## Ag₂BaP₄ (Fddd)
GGA-PBEsol results
remark: without LO-TO splitting
highest Γ-point phonon frequency: 432 cm^-1